DFT results

formula  space group  case  theory  remark  result
Hf2S5SeSn  Cm  -  mTASK  -  hole effective mass (harmonic mean over directions) 0.586 mₑ
AlGaMgSSe2Te  P1  -  PBEsol+D3(BJ)  doubtful  hole effective mass (harmonic mean over directions) 0.413 mₑ
Sr2Nb2O7  C2/m  -  r²SCAN+D3(BJ)  -  hole effective mass (harmonic mean over directions) 1.967 mₑ
Ga2MnO8W  Cmmm  -  DFT-PBEsol  -  hole effective mass (harmonic mean over directions) 2.218 mₑ; shear modulus (VRH average) 96.71 GPa; aggregate Young's modulus Y (VRH) 249.3 GPa; largest single-site spin moment (m_max) 2.461 μB; Voigt-Reuss-Hill Poisson ratio ν_VRH 0.289; polycrystalline longitudinal elastic wave velocity vl 6.885 km/s
Li4O4Sn  Cmcm  -  DFT (LDA)  -  hole effective mass (harmonic mean over directions) 1.438 mₑ
Sr2LaTaO6  C2/m  -  SCAN  -  hole effective mass (harmonic mean over directions) 3.304 mₑ
BaScCuTe3  P21/m  -  mBEEF  -  hole effective mass (harmonic mean over directions) 0.498 mₑ
hafnium germanate  P4/nbm  -  LAK  doubtful  hole effective mass (harmonic mean over directions) 2.095 mₑ
AlCsTe2  C2/c  -  DFT-PBEsol  -  hole effective mass (harmonic mean over directions) 0.774 mₑ; shear modulus (VRH average) 5.92 GPa; aggregate Young's modulus Y (VRH) 15.20 GPa; Voigt-Reuss-Hill Poisson ratio ν_VRH 0.284; polycrystalline longitudinal elastic wave velocity vl 2.120 km/s
S5TeZr3  P31m  -  MGGAC  -  hole effective mass (harmonic mean over directions) 0.479 mₑ
boron monoselenide  P-3m1  ultrathin sheet, 3-layer slab  LDA+SOC  -  hole effective mass (harmonic mean over directions) 3.696 mₑ
CaHgP2Sr  Cmc2_1  -  DFT-PBEsol  -  hole effective mass (harmonic mean over directions) 0.210 mₑ; shear modulus (VRH average) 32.49 GPa; aggregate Young's modulus Y (VRH) 80.61 GPa; Voigt-Reuss-Hill Poisson ratio ν_VRH 0.240; polycrystalline longitudinal elastic wave velocity vl 4.195 km/s
Hf3SSe5  Cm  -  r²SCAN+D3(BJ)  -  hole effective mass (harmonic mean over directions) 0.347 mₑ
SnGeBi4Te8  P2/m  -  rVV10  -  hole effective mass (harmonic mean over directions) 0.102 mₑ; shear modulus (VRH average) 21.14 GPa; aggregate Young's modulus Y (VRH) 52.74 GPa; Voigt-Reuss-Hill Poisson ratio ν_VRH 0.247
Ba2NiO6Pt  P3m1  -  LMBJ  doubtful  hole effective mass (harmonic mean over directions) 2.703 mₑ
cadmium metastannate  R3c  -  DFT-PBEsol  -  hole effective mass (harmonic mean over directions) 2.068 mₑ; shear modulus (VRH average) 72.11 GPa; aggregate Young's modulus Y (VRH) 188.6 GPa; C11 297.4 GPa; C12 144.4 GPa; C13 109.6 GPa
LaO9Sc3Y2  Cm  -  mBJ  doubtful  hole effective mass (harmonic mean over directions) 9.335 mₑ
germanium diiodide  P6_3mc  ultrathin sheet, 1L nanosheet  rev-vdW-DF2  -  hole effective mass (harmonic mean over directions) 0.909 mₑ
Al2AsGa4P5  P1  -  r²SCAN+D3(BJ)-ATM  -  hole effective mass (harmonic mean over directions) 0.261 mₑ; E_mix (ref. Ga6P5As and Al6P5As, both C2) 4.653 meV atom⁻¹
Bi3O6Sc  P2_1/c  -  DFT-PBEsol  -  hole effective mass (harmonic mean over directions) 0.905 mₑ; shear modulus (VRH average) 52.40 GPa; aggregate Young's modulus Y (VRH) 138.4 GPa; Voigt-Reuss-Hill Poisson ratio ν_VRH 0.321; polycrystalline longitudinal elastic wave velocity vl 4.744 km/s
Al5As2P2Sb  Cm  -  DFT-PBEsol  -  hole effective mass (harmonic mean over directions) 0.350 mₑ; shear modulus (VRH average) 39.05 GPa; aggregate Young's modulus Y (VRH) 99.38 GPa; Voigt-Reuss-Hill Poisson ratio ν_VRH 0.272; empirically estimated Vickers hardness 5.897 GPa
InAlGaAs2Sb  P1  -  r²SCAN+rVV10  -  hole effective mass (harmonic mean over directions) 0.134 mₑ; E_mix (ref. InAl2As2Sb and InGa2As2Sb, both Cm) 1.788 meV atom⁻¹
Br3ClCs2Yb  Immm  -  DFT-PBEsol  doubtful  hole effective mass (harmonic mean over directions) 2.171 mₑ
ScAg2InO4  P-3m1  -  DFT-r2SCAN  doubtful  hole effective mass (harmonic mean over directions) 0.778 mₑ
Bi2IBr5  P1  -  rVV10  doubtful  hole effective mass (harmonic mean over directions) 1.635 mₑ
S2Se4Sn2Zr  Cm  -  HLE17  doubtful  hole effective mass (harmonic mean over directions) 0.532 mₑ
SnO  Pca21  sheet, 1 layer  rev-vdW-DF2  -  hole effective mass (harmonic mean over directions) 0.955 mₑ
MgSi2O5  Cmcm  -  MS0  -  hole effective mass (harmonic mean over directions) 2.817 mₑ
La3O6Sc  R3  -  DFT-r2SCAN  -  hole effective mass (harmonic mean over directions) 1.839 mₑ; shear modulus (VRH average) 47.31 GPa; aggregate Young's modulus Y (VRH) 125.3 GPa; E_mix (ref. La2O3 and Sc2O3, both R-3c) 21.99 meV atom⁻¹; Voigt-Reuss-Hill Poisson ratio ν_VRH 0.325; polycrystalline longitudinal elastic wave velocity vl 5.559 km/s
strontium metavanadate  C2/c  -  PBEsol+U  doubtful  hole effective mass (harmonic mean over directions) 4.316 mₑ
CaPS3  R-3  ultrathin sheet, 4-layer slab  rVV10  -  hole effective mass (harmonic mean over directions) 2.224 mₑ
Hg2MgS3  Imm2  -  DFT (LDA)  -  hole effective mass (harmonic mean over directions) 0.167 mₑ